Computed values

crystal & space group & case & functional & remark & result \\
\hline
B diffusion along the Σ17 (530)[001] symmetric tilt grain boundary in bcc Mo & - & - & PBEsol & the same calculation in r2SCAN missed its lab check & energy change on segregation from the lowest-energy site in bulk Mo (negative if energetically favourable) -3.19 eV \\
cubic InP & F-43m, #216 & N–vacancy complex (N(P)–Va(In)), charge -2, spin 1/2, about Cs symmetry, nucleus: In with 4 P at 2.55 to 2.58 Å, 2.56 Å from the atom with the most spin, mean of 2 alike & DD-PBE0 on HSE06 geometries & the isotropic part lacks core polarization & A_iso(¹¹⁵In) -80.1 MHz; ¹¹⁵In anisotropic HF coupling A_aniso (A∥ = A_iso + 2A_aniso) -2.03 MHz \\
monolayer MoS2 with O substituting for S at 8.6 per nm² & - & recoil ejection of Mo from the surface, surface-normal outward recoil, Mo with 3 Mo-S / 3 Mo-O bonds to the surface, 1.63 Å below the topmost atom, lateral cell 1.40 nm², 0 K & r2SCAN & not checked against measurements & E_removal (neutral Mo to infinite separation, unrelaxed) 13.45 eV \\
α-cristobalite SiO2(101) with a single-silanol density of 4.9 nm⁻² & - & gain peak (mostly the O-H stretch of hydrogen-bonded OH bonded to Si; the higher in wavenumber of 2 such) in the infrared difference spectrum (after less before, reacting groups only, field normal to the surface, 20 cm-1 line width) of the step O-SiMe3* + ZrCp(NMe2)3 → O-Zr(C5H5)(NMe2)2* + SiMe3(NMe2) (earlier: SiMe3(NMe2) binds at O-H and loses NMe2 as HNMe2), slab model with a cell area of 1.6 nm² & r2SCAN+rVV10 & not checked against measurements; the product may have lower forms & IR intensity gained per cell (single-line equivalent at equal height) 17 km/mol \\
diamond cubic Si & - & Pt–C complex (Pt(Si)–C(i)), μ_tot(q = +1) = 1 μB, μ_tot(q = 0) = 0 μB, q = 0 in a metastable atomic configuration & HISS & the same atoms are lower as another defect; this method missed its lab check & (+/0) donor level above the valence band 0.63 eV; (+/0) donor level below the conduction band 0.79 eV \\
near-interface Ge vacancy in HfO2/Ge(001) & - & 0.5 Å into the Ge from interface 1, the upper (001) face of Ge against HfO2, at a site bonded to 2 Ge + 2 O & TASK & one site in one model; one charge is only metastable; includes a wider rearrangement of the stack; the same calculation in HSE06 missed its lab check & trap energy ET − EV for the 0/-1 transition, referenced to the Ge valence band 0.84 eV \\
uncoated rutile-phase GeO2(110) & - & ordered monolayer of the carboxylic acid C7H6O2 (R-COOH → RCOO* + H*, R = phenyl, H* on a surface anion), 4.2 molecules per square nanometre, with 3 in the computational cell & BEEF-vdW on rev-vdW-DF2 geometries & not checked against measurements; sensitive to the slab's thickness & monolayer formation energy per molecule from the uncoated substrate and the vapor (negative values favorable) -1.48 eV \\
Si2N2O & Cmc2_1, #36 & Cr substitutional on Si, charge -1, spin 3/2, about C1 symmetry, nucleus: Si with 1 O at 1.63 Å and 3 N at 1.68 to 1.74 Å, 3.17 Å from the atom with the most spin & HSE06 & - & Voronoi atomic spin population ρ 0.009 electrons; s-projected spin magnetization within the atom's PAW sphere 0.003 electrons; site-projected net spin of p character (PAW sphere) 0.005 electrons; d-orbital spin population in the atom's PAW sphere 0.002 electrons \\
m-HfO2 & - & C–Ta complex (C(O)–Ta(Hf)), charge +2, spin 1/2, on the O site with 3 Hf at a mean 2.08 Å, about C1 symmetry, nucleus: Hf with 7 O at 2.04 to 2.30 Å, 3.07 Å from the atom with the most spin & HSE06 & hardly checked against measurements for such a metal; the isotropic part lacks core polarization & smallest-magnitude principal value of the ¹⁷⁷Hf hyperfine tensor 12.5 MHz; ¹⁷⁷Hf principal hyperfine coupling constant (middle by magnitude) 12.8 MHz; largest-magnitude principal value of the ¹⁷⁷Hf hyperfine tensor 15.6 MHz \\
Al3Zr & I4/mmm, #139 & unsupported (110) film with a thickness of 0.42 nm, made, D0_23 structure, 3-layer slab, both surfaces Al-terminated & PBEsol on rescaled r2SCAN geometries & partly reconstructed from the ideal cut & electronic density of states at the Fermi energy, N(EF) 0.371 states/(eV atom) \\
HCO on Ir(111) with 7.8 preadsorbed CO per nm² & - & periodic surface cell of 1.03 square nanometres & rev-vdW-DF2 & the layer rearranges into a higher form than its reference, and a lower one may exist & Bader charge on the adsorbate (net) -0.24 e; adsorption-induced work function change -0.16 eV; highest harmonic vibrational frequency of the adsorbate 2901 cm⁻¹ \\
aqueous cleavage of the Si-As bond of SiH2(OH)-AsH2 (a cluster model of arsenic-doped silicon) by HF with H3O⁺ & - & 1 M pre-complexed etchant, +3 explicit H2O, associative route & r2SCAN-D4/SMD//B3LYP-D4 & this method missed its lab check; in ωB97M-V/SMD it lies below a neighboring minimum, so is no barrier from that side & relative Gibbs energy of the third transition state (hydrogen transfer, 25 °C, separated reactants = 0) 28.9 kJ mol⁻¹ \\
nitrogen substituting for oxygen near the interface of amorphous HfO2 on amorphous SiO2 & - & a-HfO2 side, 1.3 Å from interface 1, site with 3 Hf nearest neighbors & HSE06 & one site in one model & net magnetic moment (spin only) in charge state +2 1 μ_B; minimum bond length at the N atom (N–O bond), charge state +2 1.303 Å; intrinsic atomic orbital charge, N atom, q = +2 -0.33 e; peak single-atom spin from Hirshfeld population analysis, on N, in the +2 charge state 0.57 μ_B \\
Co(CH2CHCH2)(CO)3* dissociation to Co(CO)3* and CH2CHCH2* on the Si-terminated CoSi2(111) surface at a precoverage of 8.1 Cl nm⁻² & - & periodic surface cell of 1.49 square nanometres & rev-vdW-DF2 & the surface itself rearranges; a lower path may have been missed & Co-C bond length in the transition state (breaking bond) 2.85 Å; rigid-slab imaginary frequency at the first-order saddle point, given as a positive number 435 cm⁻¹; total net Bader charge of the adsorbed species in the TS geometry -0.29 e; ZPE difference between transition state and initial state -0.07 eV \\
SiH3N(CH3)2* → N(CH3)2* + SiH3* on silicon-terminated C54-TiSi2(111) with 4.4 preadsorbed CH3CH(CH3)O/nm² & - & periodic surface cell of 1.36 square nanometres & r2SCAN+rVV10//rev-vdW-DF2 & the same calculation in rev-vdW-DF2 missed its lab check on clean surfaces' barriers; the surface itself rearranges; the layer rearranges into a lower form than its reference; an adsorbed state may be short-lived; it may split as it lands; the layer has a lower arrangement that the search missed; counts from the reactant's rearranged layer; the top may be too high, as its layer is in a higher form than the reactant's; the search may have missed a lower arrangement of the layer & barrier height from the adsorbed reactant to the transition state 2.97 eV \\
clean (100) surface of cubic TaN after uptake of 20.8 F atoms/nm² & - & reaction 1/2 F2(g) → F(surface), in-plane supercell area: 0.77 nm2 & r2SCAN+rVV10 & not checked against measurements; a rebuilt layer, which a real surface needn't reach; r2SCAN+rVV10's magnetism here may be an artefact; the slab may be too thin; the starting surface has a lower form & average ΔE of reaction over the coverage range from zero to the present coverage -4.64 eV; average reaction energy from 15.6 per nm² to this coverage -4.53 eV \\
interstitial H near the interface of SiO2 on relaxed Si0.25Ge0.75(001) & - & 1.5 Å into the amorphous SiO2 from interface 2, bonded to 1 O at charge +1, bonded to 1 Si at charge -1, Fermi level at the VBM of Si0.25Ge0.75, against H2 molecules & HSE06 & one site in one model; its depth differs with its charge; not checked against measurements & formation energy of the -1 charge state 1.94 eV \\
non-crystalline Ga-Zn oxide of metal composition Ga:Zn = 5:1 & - & O atom (bonded to 3 Ga; 2.80 Å from the defect) at an O vacancy holding one H (charge -1; as H on metal; the missing O was bonded to 3 Ga; nearest metals Ga at 1.8 Å, Ga at 1.8 Å, Ga at 2.5 Å, Ga at 3.4 Å and Ga at 3.7 Å) & r2SCAN & such values missed their lab check; a learned potential made the glass; metals trap two of the electrons & ¹⁷O NMR quadrupolar coupling parameter C_Q 4.79 MHz; quadrupolar asymmetry parameter ηQ 0.44 \\
a-In–Ga–Zn–O with cation ratio In:Ga:Zn = 10:1:1 & - & O atom (neighbours Ga at 1.88 Å (which has 5 O), Zn at 1.93 Å (4 O), In at 2.13 Å (5 O); 1.88 Å from the defect) at an O vacancy (charge +2; the missing O was bonded to 2 In and 1 Zn; nearest metals Zn at 2.2 Å, In at 2.3 Å, In at 2.9 Å, Ga at 3.0 Å and In at 3.6 Å), 1 eV broadening, energies calibrated against the measured ZnO peak & LAK with a full core hole on r2SCAN geometries & not checked against measurements; a learned potential made the glass & O K-edge XAS peak cross-section (1st of 5 peaks) 1.19 Mb; peak absorption cross section at the oxygen K edge (2nd peak out of 5) 0.72 Mb; oxygen K-edge X-ray absorption cross section at peak 3 of 5 0.51 Mb; O K-edge absorption cross section at the 4th of 5 peaks 0.50 Mb; O K-edge absorption cross section at the 5th of 5 peaks 0.42 Mb \\
cyclic adsorbate cyclo[CCCHCHCH] on a Pt(111) slab & - & - & rev-vdW-DF2 & - & shortest adsorbate-to-substrate C–Pt bond distance 2.01 Å; longest C–C bond in the adsorbed species 1.50 Å; C–H bond length in the adsorbate 1.09 Å \\
O vacancy with added H and Cl near the interface of nitrided SiO2 on the polar faces of 4H-SiC & - & 0.9 Å deep in nitrided amorphous SiO2, counted from interface 1 (Si face (0001) of 4H-SiC) & r2SCAN & one site in one model; shallow levels aren't counted & q (stable for all EF in the 4H-SiC gap) 0.00 e \\
4H-SiC & - & F–Ti complex (F(C)–Ti(Si)), most favourable atomic arrangement for each defect charge & HSE06 & not checked against measurements & lowest principal elastic dipole moment at charge 0 (positive sign: defect expands the lattice) 2.7 eV; P2 (q = 0), elastic dipole tensor eigenvalue with P1 ≤ P2 ≤ P3 (positive for expansion) 4.2 eV; P1 in the 0 charge state (elastic dipole principal values ordered P1 ≥ P2 ≥ P3, positive for dilatation of the crystal) 34.5 eV \\
polar orthorhombic (Pca21) Hf0.5Zr0.5O2 with Ca on 3.12% of the cation sites and W on 3.12% of the cation sites & - & no applied stress, one quasirandom Hf15Zr15CaWO64 supercell, single-domain homogeneous reversal by way of the T phase (P4_2/nmc) & r2SCAN+rVV10 & - & volume per cation site (TS) 33.82 Å³; calculated energy gap (at the transition state) 3.25 eV \\
gas-phase dissociation PdMe2(PMe3)⁺ (rearranged) → PdMe(PMe3)⁺ + CH3 & - & - & ωB97M-V//ωB97X-D3(BJ) & not checked against measurements & dissociation energy (T = 0 K) 2.34 eV \\